Computed values

formula & symmetry & case & theory & remark & formation energy [eV] \\
\hline
orthorhombic ordered In$_{0.6}$Ga$_{0.4}$N & Imm2 & neutral indium-on-gallium antisite, 30-atom cell, from the pure elements & DFT (PBEsol) & - & 1.2 \\
monoclinic ordered GeS$_{0.375}$Te$_{0.625}$ & Cm & neutral interstitial lithium atom, 32-atom cell, from the pure elements & PET-OMAD-S (machine-learned potential) & - & -0.8 \\
monoclinic Ca$_{3}$Ga$_{4}$Al$_{2}$ & C2/m & neutral vacant calcium site (12-fold site), 27-atom cell, from the pure elements & TM & doubtful: it includes the strain energy of another functional's geometry & 3.0 \\
triclinic LaRhAl$_{11}$ & P$\bar{1}$ & neutral vacant aluminum site (next to 10 Al), 26-atom cell, from the pure elements & DFT (PBEsol) & - & 0.2 \\
trigonal CsSrBiBr$_{6}$ & P312 & neutral vacant bromine site, 27-atom cell, from the pure elements & hybrid DFT (HSE06) & - & 2.6 \\
trigonal SnSi$_{5}$C$_{2}$Ge$_{4}$ & P3m1 & neutral vacant germanium site (site 2 of 4), 36-atom cell, from the pure elements & BLYP & doubtful: it includes the strain energy of another functional's geometry & 1.4 \\
triclinic HfSeTe & P1 & neutral vacant hafnium site (site 1 of 5), 30-atom cell, from the pure elements & rVV10 & doubtful: it relaxed to a cell whose proportions differ from the given one's by over 8% & 4.2 \\
hexagonal Y$_{10}$Sn$_{3}$As$_{3}$ & P$\bar{6}$2m & neutral interstitial hydrogen atom, 32-atom cell, from the pure elements & r2SCAN+D3(BJ) & - & -0.8 \\
monoclinic MnFe$_{3}$Ni$_{4}$ & P2/m & neutral vacant manganese site, 32-atom cell, from the pure elements & DFT (PBEsol) & - & 1.6 \\
rhombohedral HgMnO$_{3}$ & R$\bar{3}$ & neutral vacant oxygen site, 40-atom cell, from the pure elements & hybrid DFT (HSE06) & doubtful: it includes the strain energy of another functional's geometry & 1.9 \\
hexagonal cadmium(II) oxide (CdO) & P6$_{3}$mc & neutral vacant oxygen site (site 1 of 2), 32-atom cell, O-rich & DFT-LDA & doubtful: it includes the strain energy of another functional's geometry & 2.8 \\
NiSO4 & Cmcm & neutral O interstitial, 48-atom cell, from the pure elements & DFT-LDA & not the ground state; doubtful: it includes the strain energy of another functional's geometry & 1.5 \\